First-principles data

Task: estimate the HSE result for a BrCl2LiMg(010) slab (#11) (t_film = 9.4 Å).
Answer: calculated bandgap energy 5.8 eV

Task: estimate the HSE result for Al2CaSe2Te2 (#66).
Answer: calculated bandgap energy 2.8 eV

Q: What does GGA-PBEsol give for Hf6VZn5 (#65)?
A: The calculated bandgap energy is 0.0 eV.

Q: What does GGA-PBEsol give for a GePtSr(001) slab (#198) (t_film = 13.2 Å)?
A: The calculated bandgap energy is 0.0 eV.

Q: What does r²SCAN give for an ordered CdS0.6Te0.4(11-20) slab (#160) (t_film = 8.6 Å)?
A: The calculated bandgap energy is 1.8 eV.
When CdS0.6Te0.4 (alloy) is measured, the optical gap is 1.54 eV (film, direct allowed transition, Tauc plot).

Q: What does r2SCAN+SOC give for a BInP2(11-20) slab (#156) (t_film = 5.4 Å)?
A: The calculated bandgap energy is 0.3 eV.

Task: estimate the AM05 result for the (010) surface of Tl3SeF (P21/m) (8.5 Å film).
Answer: calculated bandgap energy 1.8 eV

Q: What does HSE12 give for a HgPb2Sr4(11-20) slab (#166) (t_film = 8.5 Å)?
A: The calculated bandgap energy is 0.2 eV.